{"formula": "tetragonal Ca5Au2Sb", "sg": "I4/mcm", "xc": "DFT (r2SCAN)", "elastic constant C11 [GPa]": 69.9, "elastic constant C12 [GPa]": 24.3, "elastic constant C13 [GPa]": 30.5, "elastic constant C33 [GPa]": 46.4, "elastic constant C44 [GPa]": 23.8, "elastic constant C66 [GPa]": 21.4}